Relaxed structures from a DFT study of these cases:
- HfCl4 adsorbed on a full inhibitor layer of butyltrihydroxysilane (bound by Si(nBu)(OH)3 → SiC4H11O3* + ½ H2; 5.4 per nm²) on bare Cu(111)
- the reaction HfCl4 → HfCl3* + Cl* at a full inhibitor layer of butyltrihydroxysilane (bound by Si(nBu)(OH)3 → SiC4H11O3* + ½ H2; 5.4 per nm²) on bare Cu(111)
- HfCl4 adsorbed on a full inhibitor layer of butyltrihydroxysilane (bound by Si(nBu)(OH)3 → SiC4H11O3* + ½ H2; 5.4 per nm²), less one molecule per cell, on bare Cu(111)
- the reaction HfCl4 → HfCl3* + Cl* at a full inhibitor layer of butyltrihydroxysilane (bound by Si(nBu)(OH)3 → SiC4H11O3* + ½ H2; 5.4 per nm²), less one molecule per cell, on bare Cu(111)

They can include metastable forms and reference structures, such as a clean host or a free molecule. Learned potentials proposed many of the starting structures, and made any amorphous part.

A slab (C28Cu108H77O21Si7), relaxed in r2SCAN+rVV10 with the first 54 atoms held:
241
Lattice="13.0813 0 0 -6.5407 11.3288 0 0 0 30" pbc="T T F"
Cu 2.907 0 6
Cu 7.267 0 6
Cu 11.628 0 6
Cu 0.727 1.259 6
Cu 5.087 1.259 6
Cu 9.448 1.259 6
Cu -1.454 2.518 6
Cu 2.907 2.518 6
Cu 7.267 2.518 6
Cu 0.727 3.776 6
Cu 5.087 3.776 6
Cu 9.448 3.776 6
Cu -1.454 5.035 6
Cu 2.907 5.035 6
Cu 7.267 5.035 6
Cu -3.634 6.294 6
Cu 0.727 6.294 6
Cu 5.087 6.294 6
Cu -1.454 7.553 6
Cu 2.907 7.553 6
Cu 7.267 7.553 6
Cu -3.634 8.811 6
Cu 0.727 8.811 6
Cu 5.087 8.811 6
Cu -5.814 10.07 6
Cu -1.453 10.07 6
Cu 2.907 10.07 6
Cu 1.454 0 8.056
Cu 5.814 0 8.056
Cu 10.174 0 8.056
Cu -0.727 1.259 8.056
Cu 3.634 1.259 8.056
Cu 7.994 1.259 8.056
Cu 1.454 2.518 8.056
Cu 5.814 2.518 8.056
Cu 10.174 2.518 8.056
Cu -0.727 3.776 8.056
Cu 3.634 3.776 8.056
Cu 7.994 3.776 8.056
Cu -2.907 5.035 8.056
Cu 1.454 5.035 8.056
Cu 5.814 5.035 8.056
Cu -0.727 6.294 8.056
Cu 3.634 6.294 8.056
Cu 7.994 6.294 8.056
Cu -2.907 7.553 8.056
Cu 1.454 7.553 8.056
Cu 5.814 7.553 8.056
Cu -5.087 8.811 8.056
Cu -0.727 8.811 8.056
Cu 3.634 8.811 8.056
Cu -2.907 10.07 8.056
Cu 1.454 10.07 8.056
Cu 5.814 10.07 8.056
Cu 13.052 0.003 10.138
Cu 2.16 1.213 10.131
Cu 10.886 1.238 10.082
Cu 6.503 1.257 10.106
Cu 0.019 2.507 10.11
Cu 4.358 2.502 10.112
Cu 8.712 2.498 10.12
Cu -2.187 3.785 10.106
Cu 2.176 3.759 10.071
Cu 6.527 3.752 10.095
Cu -0.027 5.027 10.121
Cu 4.355 5.016 10.113
Cu 8.735 5.024 10.107
Cu 2.17 6.274 10.069
Cu 6.529 6.292 10.097
Cu -0.01 7.515 10.103
Cu 8.708 7.515 10.112
Cu 4.37 7.55 10.098
Cu -2.162 8.796 10.118
Cu 2.177 8.821 10.073
Cu 6.527 8.787 10.114
Cu -4.369 10.053 10.084
Cu -0.038 10.058 10.077
Cu 4.365 10.054 10.114
Cu 2.17 11.323 10.064
Cu -2.194 6.28 10.176
Cu -2.206 11.3 10.176
Cu 11.625 2.503 12.044
Cu 7.262 5.012 12.035
Cu 2.89 7.569 12.041
Cu -3.617 8.783 12.047
Cu 0.696 11.312 12.028
Cu 9.425 1.248 12.117
Cu 2.885 2.477 12.07
Cu 7.246 2.477 12.146
Cu 0.717 3.735 12.114
Cu 9.435 3.729 12.132
Cu 2.936 5.018 12.084
Cu 0.733 6.345 12.141
Cu 5.063 6.294 12.11
Cu 0.738 8.811 12.057
Cu 2.845 10.025 12.104
Cu 7.255 10.055 12.075
Cu 11.624 0.003 12.19
Cu 5.029 1.234 12.192
Cu 0.689 1.259 12.229
Cu 5.087 3.751 12.156
Cu -1.446 4.992 12.235
Cu 9.432 6.281 12.229
Cu -1.43 7.55 12.173
Cu 7.273 7.557 12.156
Cu 5.068 8.835 12.192
Cu -1.434 10.049 12.242
Cu -3.685 11.27 12.228
O 1.505 5.07 13.489
O 3.445 11.296 13.582
O 9.554 3.502 14.193
O 5.189 3.839 14.155
O 4.849 6.266 14.161
O -0.82 7.486 14.236
O 7.234 7.495 14.226
O 5.051 8.843 14.172
O -1.057 10.092 14.239
O 0.62 1.327 14.285
O -1.473 5.049 14.306
H 5.064 5.291 14.348
O 9.256 6.177 14.271
O -4.28 10.715 14.25
O 4.873 1.263 14.364
O 7.296 2.319 14.387
H 8.67 3.131 14.442
H -1.046 6.507 14.415
H 7.985 6.826 14.421
H 5.067 0.294 14.525
H 7.524 1.336 14.58
H -3.879 9.862 14.58
H 0.456 2.236 14.709
H 3.68 3.72 14.739
H 0.387 10.662 14.653
Si 5.705 7.522 14.817
H -3.391 7.685 14.843
H 3.581 8.908 14.823
Si 5.738 2.548 14.929
Si 10.091 4.927 14.869
O 1.134 11.267 14.944
H -0.505 4.084 14.987
Si 1.621 4.549 15.041
H 5.956 10.003 15.013
Si 2.74 10.864 15.002
O -3.068 8.577 15.141
Si -1.424 8.768 15.089
O 2.833 3.484 15.184
O 2.728 9.251 15.205
Si 1.174 0.128 15.271
O 0.307 3.6 15.348
O 6.519 10.454 15.689
H 2.484 6.678 15.877
H 9.606 1.588 16.179
C 1.748 5.951 16.239
H 11.055 0.615 16.297
H 0.797 6.496 16.253
C 9.964 0.57 16.379
H 2.83 1.375 16.454
C 9.93 4.777 16.717
C 5.623 7.41 16.661
C 1.983 0.777 16.802
C 5.735 2.776 16.764
H 6.937 5.677 16.798
C -0.78 8.925 16.821
H 0.318 8.898 16.808
H 11.235 3.052 16.89
H 8.967 4.279 16.903
H 4.659 6.948 16.907
H 4.816 3.302 17.045
H 6.559 3.472 16.978
H 5.592 8.422 17.074
H -1.045 9.944 17.136
H 6.689 0.876 17.214
H -3.255 5.771 17.165
H 1.301 1.494 17.28
H -1.096 4.554 17.343
C 6.752 6.621 17.328
H 7.687 7.192 17.256
H -3.547 10.248 17.329
C -2.035 3.995 17.414
H 4.98 0.933 17.583
C 5.903 1.52 17.623
H 3.063 4.929 17.622
C 2.107 5.468 17.649
H 3.64 9.417 17.614
H -0.906 6.936 17.676
H -2.417 7.821 17.712
C 9.558 0.129 17.793
C -1.334 7.932 17.847
C -4.103 11.053 17.828
H 1.948 11.212 17.825
H 1.365 4.731 17.988
H 7.141 9.945 17.973
H 4.883 10.494 18.22
C 3.815 10.26 18.289
H 2.968 7.303 18.362
H 3.145 0.191 18.526
H 9.695 0.96 18.495
C -5.235 10.439 18.645
C 2.192 6.594 18.67
H 1.253 7.155 18.654
H 5.532 5.702 18.828
C 6.438 6.319 18.789
C 10.758 3.689 18.878
H 11.962 1.891 18.996
H 9.799 3.161 18.953
C 6.238 1.856 19.073
H 7.225 2.334 19.099
H 7.81 4.662 19.057
H -5.791 11.245 19.139
H -4.207 8.617 19.207
H 6.186 7.259 19.292
C -1.065 8.364 19.284
H 5.528 2.607 19.441
H -0.258 3.359 19.45
H -2.452 4.626 19.429
H -0.012 8.648 19.387
C -1.223 2.849 19.513
C 7.572 5.621 19.522
H 8.481 6.226 19.503
H -1.64 9.274 19.484
H 0.366 11.196 19.617
C -4.725 9.453 19.686
C 3.459 9.865 19.715
H 2.406 9.58 19.794
H 5.231 0.205 20.044
C 6.23 0.642 19.987
H 3.426 5.567 20.13
C 2.471 6.096 20.081
H -0.822 6.388 20.136
H 4.055 9.015 20.056
H -2.468 7.015 20.24
C -1.412 7.293 20.305
H 7.543 9.039 20.285
H 1.694 5.401 20.412
H -4.016 9.928 20.37
H 3.63 10.694 20.407
H -1.423 2.643 20.566
H 7.32 5.428 20.567
H 2.51 6.919 20.798
H 6.541 0.898 21.002
H -1.221 7.63 21.325

A slab (C28Cu108H77O21Si7), relaxed in r2SCAN+rVV10 with the first 54 atoms held:
241
Lattice="13.0813 0 0 -6.5407 11.3288 0 0 0 30" pbc="T T F"
Cu 2.907 0 6
Cu 7.267 0 6
Cu 11.628 0 6
Cu 0.727 1.259 6
Cu 5.087 1.259 6
Cu 9.448 1.259 6
Cu -1.454 2.518 6
Cu 2.907 2.518 6
Cu 7.267 2.518 6
Cu 0.727 3.776 6
Cu 5.087 3.776 6
Cu 9.448 3.776 6
Cu -1.454 5.035 6
Cu 2.907 5.035 6
Cu 7.267 5.035 6
Cu -3.634 6.294 6
Cu 0.727 6.294 6
Cu 5.087 6.294 6
Cu -1.454 7.553 6
Cu 2.907 7.553 6
Cu 7.267 7.553 6
Cu -3.634 8.811 6
Cu 0.727 8.811 6
Cu 5.087 8.811 6
Cu -5.814 10.07 6
Cu -1.453 10.07 6
Cu 2.907 10.07 6
Cu 1.454 0 8.056
Cu 5.814 0 8.056
Cu 10.174 0 8.056
Cu -0.727 1.259 8.056
Cu 3.634 1.259 8.056
Cu 7.994 1.259 8.056
Cu 1.454 2.518 8.056
Cu 5.814 2.518 8.056
Cu 10.174 2.518 8.056
Cu -0.727 3.776 8.056
Cu 3.634 3.776 8.056
Cu 7.994 3.776 8.056
Cu -2.907 5.035 8.056
Cu 1.454 5.035 8.056
Cu 5.814 5.035 8.056
Cu -0.727 6.294 8.056
Cu 3.634 6.294 8.056
Cu 7.994 6.294 8.056
Cu -2.907 7.553 8.056
Cu 1.454 7.553 8.056
Cu 5.814 7.553 8.056
Cu -5.087 8.811 8.056
Cu -0.727 8.811 8.056
Cu 3.634 8.811 8.056
Cu -2.907 10.07 8.056
Cu 1.454 10.07 8.056
Cu 5.814 10.07 8.056
Cu 8.717 0.004 10.094
Cu 10.891 1.243 10.107
Cu 6.528 1.256 10.092
Cu -0.025 2.495 10.147
Cu 4.333 2.522 10.117
Cu 8.7 2.513 10.098
Cu 2.173 3.741 10.088
Cu -2.173 3.768 10.118
Cu -0.022 5.025 10.099
Cu 4.375 5.009 10.126
Cu 8.71 5.057 10.14
Cu 2.178 6.263 10.067
Cu 6.542 6.277 10.147
Cu 0.003 7.515 10.103
Cu 4.367 7.514 10.073
Cu 8.716 7.521 10.123
Cu -2.157 8.798 10.106
Cu 2.167 8.797 10.059
Cu 6.544 8.776 10.06
Cu -4.36 10.062 10.07
Cu -0.021 10.055 10.083
Cu 4.357 10.057 10.07
Cu -2.208 11.3 10.117
Cu 6.512 11.325 10.1
Cu 2.157 1.235 10.163
Cu 6.539 3.767 10.163
Cu -2.195 6.275 10.162
Cu -3.6 8.814 12.046
Cu 7.256 10.049 12.015
Cu 5.054 1.234 12.054
Cu 9.42 1.23 12.114
Cu 0.691 3.714 12.084
Cu 9.419 3.797 12.061
Cu 2.952 5.022 12.064
Cu 0.771 6.28 12.115
Cu -1.405 7.577 12.128
Cu 2.91 7.573 12.054
Cu 7.28 7.614 12.15
Cu 0.779 8.789 12.092
Cu 5.07 8.783 12.052
Cu 2.882 10.031 12.079
Cu 5.05 11.226 12.15
Cu 0.735 11.287 12.087
Cu 0.637 1.202 12.203
Cu 2.868 2.446 12.195
Cu 7.263 2.463 12.177
Cu 11.566 2.474 12.199
Cu 5.07 3.715 12.197
Cu -1.445 4.998 12.201
Cu 7.285 5.033 12.21
Cu 5.049 6.312 12.151
Cu -1.436 10.099 12.181
Cu -3.671 11.273 12.214
Cu -3.6 6.347 12.292
O 1.645 4.913 13.535
O 10.319 1.938 13.862
O -0.457 7.799 14.113
O 6.982 7.926 14.058
O -0.777 10.401 14.059
O 7.192 2.253 14.227
O 5.002 3.747 14.166
O -1.206 5.09 14.162
O 4.958 6.22 14.223
O -3.328 6.672 14.248
O 0.325 1.032 14.275
O 2.573 2.572 14.336
H 4.875 5.189 14.297
O 7.293 5.247 14.287
O 4.477 10.714 14.275
O -4.046 10.851 14.257
H -0.541 6.859 14.389
H 7.718 1.492 14.585
H 0.26 1.969 14.649
H -3.493 10.083 14.62
H 1.813 10.819 14.599
H 3.392 2.174 14.709
H 9.786 3.36 14.697
H 8.133 4.881 14.671
H 5.311 10.396 14.734
H 5.149 0.492 14.766
H -0.388 4.045 14.82
Si 1.818 3.959 14.843
Si 6.473 6.595 14.799
H -3.018 7.988 14.808
H 6.906 9.131 14.826
Si 10.265 0.707 14.918
Si -2.531 5.494 15.016
Si -1.038 9.115 14.994
O 8.664 0.251 15.112
Si 5.811 2.684 15.052
O 4.849 1.346 15.179
O 0.312 3.404 15.225
O 9.521 4.195 15.154
O -2.658 8.891 15.189
Si -5.349 11.281 15.178
O 6.737 10.004 15.365
H 3.531 5.261 16.019
C 2.552 4.854 16.287
H 1.904 5.733 16.428
C 10.835 1.148 16.62
H 11.847 1.567 16.582
H -0.971 6.475 16.609
C 6.442 6.825 16.637
C -0.138 9.2 16.622
H 0.617 9.992 16.555
H 2.715 1.053 16.696
H 7.133 3.916 16.671
C -1.949 5.987 16.727
H 8.406 7.711 16.687
H 0.43 8.268 16.743
C 1.705 0.645 16.816
C 6.291 3.221 16.764
H 5.859 7.739 16.816
H 10.195 1.971 16.966
H 1.062 1.5 17.06
H 5.886 6.008 17.104
H 7.394 1.387 17.175
H 5.477 3.788 17.23
H -1.225 4.004 17.231
H 8.373 6.02 17.151
H -2.6 6.748 17.162
C 7.834 6.97 17.257
H 4.847 10.479 17.259
H 3.271 3.184 17.466
C 2.634 4.068 17.597
H 3.196 10.922 17.645
C 4.222 11.309 17.611
C 6.692 2.061 17.685
C -1.783 4.82 17.706
H -4.203 10.12 17.749
H -1.465 10.42 17.819
H 5.808 1.451 17.91
H 1.644 3.682 17.865
H -1.835 8.712 17.881
C -1.004 9.425 17.865
H 10.312 4.407 17.952
C -4.85 10.977 17.977
H -5.858 10.565 18.097
H 4.139 5.337 18.457
H 8.239 3.103 18.739
H -0.074 5.622 18.723
C 7.83 7.373 18.73
C 3.179 4.897 18.754
H 7.261 8.303 18.838
H 2.507 5.745 18.935
C 11.197 0.365 19.021
H 12.234 0.721 18.993
C 7.325 2.546 18.983
C -1.062 5.223 18.987
H -4.224 7.609 19.033
H 0.625 10.012 19.133
H 3.191 0.592 19.193
H 0.265 8.298 19.173
C -0.199 9.292 19.152
C 2.14 0.289 19.286
H 1.576 1.218 19.438
H 10.598 1.216 19.363
H 6.238 6.046 19.396
H 8.309 0.684 19.488
H -0.354 3.241 19.5
H 6.653 3.267 19.461
H -1.604 6.048 19.465
H 7.863 5.394 19.603
C 7.267 6.307 19.658
H 5.137 9.686 19.684
H 4.044 3.25 19.863
C 7.649 1.42 19.952
C -0.904 4.066 19.963
C 3.354 4.083 20.028
C 4.527 10.537 20.001
H 3.491 10.191 20.061
H 6.74 0.898 20.262
H -1.878 3.675 20.268
H 2.401 3.659 20.355
C -1.04 9.491 20.403
H -4.04 9.768 20.357
H -1.538 10.464 20.392
H -1.82 8.728 20.472
C -4.583 10.706 20.49
H -5.638 10.459 20.631
H 7.264 6.645 20.696
H 3.75 4.689 20.844
H 8.144 1.789 20.852
H -0.366 4.363 20.865
H 4.843 10.819 21.007
H -0.437 9.435 21.311
H -4.222 11.172 21.409

A slab (C28Cu108H77O21Si7), relaxed in r2SCAN+rVV10 with the first 54 atoms held:
241
Lattice="13.0813 0 0 -6.5407 11.3288 0 0 0 30" pbc="T T F"
Cu 2.907 0 6
Cu 7.267 0 6
Cu 11.628 0 6
Cu 0.727 1.259 6
Cu 5.087 1.259 6
Cu 9.448 1.259 6
Cu -1.454 2.518 6
Cu 2.907 2.518 6
Cu 7.267 2.518 6
Cu 0.727 3.776 6
Cu 5.087 3.776 6
Cu 9.448 3.776 6
Cu -1.454 5.035 6
Cu 2.907 5.035 6
Cu 7.267 5.035 6
Cu -3.634 6.294 6
Cu 0.727 6.294 6
Cu 5.087 6.294 6
Cu -1.454 7.553 6
Cu 2.907 7.553 6
Cu 7.267 7.553 6
Cu -3.634 8.811 6
Cu 0.727 8.811 6
Cu 5.087 8.811 6
Cu -5.814 10.07 6
Cu -1.453 10.07 6
Cu 2.907 10.07 6
Cu 1.454 0 8.056
Cu 5.814 0 8.056
Cu 10.174 0 8.056
Cu -0.727 1.259 8.056
Cu 3.634 1.259 8.056
Cu 7.994 1.259 8.056
Cu 1.454 2.518 8.056
Cu 5.814 2.518 8.056
Cu 10.174 2.518 8.056
Cu -0.727 3.776 8.056
Cu 3.634 3.776 8.056
Cu 7.994 3.776 8.056
Cu -2.907 5.035 8.056
Cu 1.454 5.035 8.056
Cu 5.814 5.035 8.056
Cu -0.727 6.294 8.056
Cu 3.634 6.294 8.056
Cu 7.994 6.294 8.056
Cu -2.907 7.553 8.056
Cu 1.454 7.553 8.056
Cu 5.814 7.553 8.056
Cu -5.087 8.811 8.056
Cu -0.727 8.811 8.056
Cu 3.634 8.811 8.056
Cu -2.907 10.07 8.056
Cu 1.454 10.07 8.056
Cu 5.814 10.07 8.056
Cu 10.881 1.223 10.088
Cu 6.492 1.256 10.103
Cu 0.012 2.496 10.098
Cu 8.713 2.486 10.121
Cu 2.18 3.744 10.086
Cu 6.52 3.744 10.097
Cu 10.891 3.777 10.101
Cu -0.03 5.027 10.101
Cu 4.36 5.007 10.119
Cu 8.733 5.018 10.108
Cu 2.167 6.271 10.059
Cu 6.529 6.281 10.096
Cu -0.012 7.518 10.093
Cu 4.375 7.539 10.108
Cu 8.71 7.51 10.11
Cu -2.165 8.795 10.114
Cu 2.178 8.815 10.064
Cu 6.527 8.776 10.111
Cu 4.372 10.038 10.121
Cu -4.368 10.057 10.077
Cu -0.038 10.056 10.072
Cu 2.168 11.317 10.062
Cu 6.511 11.323 10.127
Cu 2.169 1.229 10.175
Cu 4.335 2.497 10.165
Cu -2.196 6.274 10.169
Cu -2.205 11.299 10.186
Cu 11.615 2.491 12.035
Cu 7.266 4.998 12.036
Cu 2.894 7.569 12.03
Cu -3.62 8.778 12.042
Cu 0.74 8.817 12.044
Cu 0.695 11.316 12.023
Cu 9.42 1.228 12.135
Cu 7.248 2.469 12.139
Cu 0.685 3.744 12.073
Cu 9.428 3.717 12.126
Cu 2.935 5.042 12.061
Cu 5.068 6.278 12.131
Cu 0.718 6.354 12.113
Cu 7.278 7.54 12.139
Cu 2.855 10.031 12.08
Cu 7.253 10.038 12.054
Cu 0.666 1.237 12.208
Cu 5.037 1.228 12.216
Cu 2.853 2.492 12.208
Cu 5.11 3.747 12.189
Cu -1.455 4.983 12.22
Cu 9.439 6.268 12.235
Cu -1.442 7.547 12.154
Cu 5.077 8.816 12.228
Cu -1.428 10.044 12.241
Cu -3.68 11.259 12.231
Cu 5.077 11.309 12.199
O 1.493 5.135 13.48
O 3.472 11.288 13.625
O 9.579 3.481 14.163
O 5.188 3.759 14.241
O 4.904 6.212 14.208
O -0.811 7.431 14.163
O 7.273 7.456 14.171
O 5.064 8.779 14.244
O -0.999 10.051 14.244
O 0.467 1.16 14.265
O -1.435 5.007 14.327
O 9.313 6.165 14.304
O -4.193 10.723 14.25
O 4.962 1.201 14.408
O 2.735 3.027 14.406
H 8.713 3.086 14.444
H 3.691 3.327 14.398
H 5.097 5.235 14.397
H -1.018 6.449 14.371
H 8.045 6.815 14.39
H 5.148 0.225 14.543
O 7.37 2.285 14.509
H 3.412 8.629 14.562
H -3.774 9.882 14.584
H 7.61 1.305 14.671
H 0.338 2.084 14.658
O 2.511 9.001 14.733
H 0.409 10.639 14.677
Si 1.73 4.269 14.835
Si 5.774 7.466 14.847
H -0.464 4.058 14.897
Si 10.121 4.886 14.872
H -3.334 7.684 14.916
Si 2.735 10.619 14.926
Si 5.801 2.486 15.003
O 1.186 11.193 14.998
Si -1.34 8.708 15.07
H 6.026 9.872 15.063
Si 1.191 0.052 15.246
O 0.337 3.503 15.228
O -2.984 8.568 15.205
O 6.662 10.266 15.714
H 3.472 5.41 16.071
C 2.405 5.244 16.258
H 1.956 6.245 16.267
H 4.629 11.02 16.424
H 2.8 1.373 16.479
C 3.542 11.048 16.538
H 11.091 2.775 16.626
H 0.557 8.698 16.555
C 9.948 4.623 16.709
C 5.915 7.335 16.701
C -0.526 8.709 16.731
C 1.942 0.759 16.774
H 9.829 0.756 16.797
C 5.743 2.698 16.844
H 7.915 6.512 16.765
H 7.854 8.259 16.79
H 8.936 4.22 16.873
H 5.408 6.423 17.038
H 6.233 3.661 17.052
H -0.748 6.589 17.132
H 5.365 8.172 17.147
H 1.219 1.436 17.247
H 4.7 2.828 17.159
C 7.371 7.364 17.188
H -0.739 9.661 17.234
H 7.425 1.406 17.3
C -2.092 3.653 17.276
H -1.108 4.134 17.257
H -3.102 5.571 17.255
H 3.229 9.059 17.333
H -3.438 10.331 17.297
H 5.867 0.653 17.534
H 2.464 3.48 17.527
C 2.211 4.544 17.609
C -0.923 7.547 17.643
C 6.411 1.597 17.672
C 3.112 10.098 17.665
H -2.001 7.59 17.845
C -4.167 11.005 17.769
H 1.151 4.568 17.885
H 2.041 10.218 17.871
H -5.026 10.376 18.028
H 4.105 5.094 18.441
H 12.067 1.501 18.625
H 9.775 2.585 18.698
C 10.697 3.18 18.695
C 3.048 5.15 18.727
C 7.532 7.341 18.706
H 4.972 10.217 18.729
H 3.817 0.904 18.776
H 2.816 6.218 18.819
H 0.911 7.463 18.754
H 7.718 5.196 18.926
H 8.58 7.553 18.948
C 2.98 0.25 19.044
C -0.161 7.547 18.963
C 3.901 10.293 18.954
H 6.946 8.16 19.142
C 6.482 1.929 19.159
H 6.075 5.79 19.177
C -1.228 2.364 19.26
H 7.08 2.837 19.291
H -0.317 2.968 19.31
H 10.502 4.048 19.335
C 7.13 6.018 19.345
H 3.745 11.312 19.324
H -0.464 5.452 19.433
H 2.238 0.89 19.535
H 5.478 2.174 19.525
H -0.296 8.519 19.452
H -2.342 9.852 19.523
H 8.094 0.568 19.656
H 3.735 8.264 19.695
C -0.605 6.432 19.898
H -0.056 11.206 19.857
C 7.074 0.79 19.978
H 3.11 3.391 19.989
C 3.52 9.284 20.028
C -3.086 10.495 20.002
C 2.842 4.449 20.062
H -1.667 6.528 20.142
H 11.642 1.995 20.266
H 2.452 9.338 20.256
H -3.918 9.857 20.312
H 1.797 4.502 20.376
H 7.294 6.026 20.424
H -0.045 6.44 20.834
H 3.452 4.894 20.851
H -2.633 10.917 20.902
H 7.103 1.03 21.042
H 4.07 9.454 20.955
